Task: estimate the PBEsol result for the (010) surface of WMoSi4 [Cmmm] (3.9 Å film).
Answer: work function 4.46 eV